gas-phase dissociative ionization e⁻ + ScCl2(SMe) → ScCl2⁺ + SMe + 2 e⁻; B2GP-PLYP-D3(BJ)//ωB97X-D3(BJ) (remark: not checked against measurements); 0 K thermochemical threshold energy: 10.89 eV
electron-attachment-induced ligand dissociation of gaseous SiH2(thf) into SiH2⁻ and THF, thf: tetrahydrofuran; B2GP-PLYP-D3(BJ)//ωB97X-D3(BJ) (remark: not checked against measurements); 0 K thermochemical threshold energy: -0.06 eV
wurtzite-type ZnO with magnesium on 50% of the cation sites, segregated to every second (0001) plane, fully relaxed Zn24Mg24O48 supercell, single-domain; r2SCAN (remark: the same calculation in r2SCAN+rVV10 missed its lab check); d33 piezoelectric coefficient: 16.0 pm/V; d31 piezoelectric coefficient: -6.9 pm/V; d15 piezoelectric coefficient: -9.3 pm/V; d33,f with in-plane substrate clamping, along c: 8.24 pm/V
gaseous IrCl(OH)⁺, singlet, cation of: chloro(hydroxo)iridium; ωB97M-V//ωB97X-D3(BJ) (remark: a ground state's spin is unsure; spin-contaminated); triplet energy relative to the singlet (without ZPE): 0.03 eV; singlet → quintet electronic energy change ΔE: 0.04 eV
Si–O bond cleavage in Si(OH)F2-OSiH3 (SiO2 cluster model) by HF with acetic acid in aqueous solution, associative route in 1 M pre-associated etchant with 3 extra explicit solvent waters; ωB97M-V/C-PCM//B3LYP-D4 (remark: this method missed its lab check); Δ‡G at 25 °C (greatest increase from the reactants or any preceding local minimum): 50.6 kJ mol⁻¹; log₁₀(k_TST/s⁻¹) per bond (25 °C, [preassociated etchant] = 1 M): 3.9
low-density amorphous InGaZnO4 (5.53 g/cm³), Ga atom (bonded to 4 O at 1.80 to 1.91 Å), quenched structure 1, no defects; HSE06 on r²SCAN geometries (remark: such values missed their lab check; a learned potential made the glass); ⁷¹Ga NMR quadrupolar coupling parameter C_Q: 20.4 MHz
nickel monoaluminide in Pm-3m, no. 221, point defect Re_{Ni}; PBEsol (remark: not checked against measurements); relative formation energy of Re (most stable site = 0) under extreme Ni-rich conditions, at which a native defect forms at no energy cost: 0.07 eV; relative formation energy of Re (most stable site = 0) under extreme Al-rich conditions, at which a native defect forms at no energy cost: 0.00 eV; formation energy above that of the most favorable Re site, for chemical potentials at the middle of their allowed range: 0.00 eV
the gas-phase reaction Ge(thd)2 → Ge(thd) + thd, thd: 2,2,6,6-tetramethyl-3,5-heptanedionato; ωB97M(2)//PBE0-D3(BJ) (remark: not checked against measurements); ΔH_diss(298 K) of the bond: 370.0 kJ mol⁻¹
NO/W(110), clean surface, coverage 0.88 per nm², reacted: split into N (on W) and O (on W), 1 N-O bond opened; rev-vdW-DF2 (remark: the same calculation in r2SCAN+rVV10 missed its lab check; other products may be lower); energy of reactive adsorption from the gas phase, negative for exothermic adsorption: -7.28 eV
gallium(III) arsenide, H_{i}–B_{Ga}, charge +1, atom: As with 1 H at 1.54 Å, 1 B at 2.14 Å and 2 Ga at 2.53 Å, 1.5 Å from the defect; r2SCAN; As Bader charge q (ground state): -0.11 e; defect-induced change in the Bader charge on arsenic: 0.56 e
adlayer of CH3 on the Si termination of Mo5Si3(110), slab area 1.01 × 10⁻¹⁴ cm² per cell; rev-vdW-DF2 (remark: the surface itself rearranges; a forced packing, past saturation); Φ at 14.9 adsorbates per nm²: 3.44 eV; average net Bader charge on each adsorbate at 14.9 nm^-2: -0.61 e
amorphous In-Ga-O with In:Ga = 3:1, O atom (bonded to 3 In; 3.63 Å from the defect) at an O vacancy holding one H (charge -1; as H on metal; the missing O was bonded to 3 In and 1 Ga; nearest metals In at 2.0 Å, Ga at 2.1 Å, In at 2.5 Å, In at 3.3 Å and In at 3.6 Å); r2SCAN (remark: not checked against measurements; a learned potential made the glass; it may ionize in a larger cell; metals trap two of the electrons, and in HSE06 such forms are almost never as stable as charge +1; includes a lasting rearrangement of the glass; without the cell's charged background, about 0.2 eV higher per unit of positive charge; with the core hole its sign may differ); initial-state O 1s binding energy relative to the average for oxygen in the defect-free film: -0.30 eV; defect-induced initial-state shift in the O 1s binding energy of the same atom: 0.05 eV
clean Mo(110) surface, surface Mo atom (bonded to 10 Mo, and to Al of the adsorbate; level with the adsorbate-free surface's top heavy atom; one of 3 alike) beside reacted AlHMe2 (split into CH3Al (on Mo), H (on Mo) and CH3 (on Mo)), θ = 0.89 nm⁻²; r²SCAN on r²SCAN+rVV10 geometries (remark: other products may be lower); ground-state q_Bader(Mo): -0.33 e; net Bader charge of the core-ionized molybdenum atom, core-hole charge included: -0.79 e; max–min spread in initial-state Mo 3d5/2 chemical shifts among like atoms: 0.26 eV
amorphous SiO2 with 4.1 OH per 100 Å² of surface, reaction O-[C6H15Si]* + MoCl5 → O-MoCl4* + [C6H15Si]Cl at a full inhibitor layer of butyl(dimethylamino)dimethylsilane (bound by SiMe2(nBu)(NMe2) + H* → SiC6H15* + C2H7N; 2.1 per nm²), less one molecule per cell,, surface cell area 1.45 nm², p = 10 Pa; transition-state theory on HSE06-D3(BJ)//r²SCAN+rVV10 (remark: not checked against measurements; one patch of a glass that a learned potential made; the slab has a lower form; with estimated vibrations); base-10 logarithm of the unimolecular rate constant from the adsorbed state in s⁻¹ at 400 °C: -4.9
initially bare TiN(100), then modified (added O: 5.6 per nm²), recoil ejection of O from the surface, kick along the outward normal to the O atom, which has 2 O-Ti bonds to the surface and is outermost, 0.71 nm² cell at 0 K; r²SCAN+rVV10 on r²SCAN geometries (remark: not checked against measurements); frozen-geometry removal energy E_rem of neutral O: 8.69 eV
*Co(PF3)4 → *Co(PF3)3 + *PF3 on the Si-terminated (111) facet of CoSi2; harmonic transition-state theory on r²SCAN+rVV10//rev-vdW-DF2 (remark: the same calculation in rev-vdW-DF2 missed its lab check on barriers; the surface itself rearranges; the saddle is mainly another motion than the bond's breaking); log10 of the rate constant of the forward reaction in s⁻¹ at 200 °C: 11.4; log10 of the rate constant of the forward reaction in s⁻¹ at 300 °C: 11.5; log10 of the rate constant of the forward reaction in s⁻¹ at 400 °C: 11.6